KNa$_{2}$Sb (space group No. 225), biaxial ε$_{∥}$ = -1.6%, (001) plane by PET-MAD-S 1.6 (machine-learned potential) => atomic volume 27.9 Å^3/atom
B2 MgSc by HSE06 => atomic volume 23.3 Å^3/atom
Al$_{2}$TiW$_{2}$ (space group No. 127) by mBEEF => atomic volume 15.1 Å^3/atom
LuAs2O4Cl (space group P4/mmm) by r2SCAN => atomic volume 13.7 Å^3/atom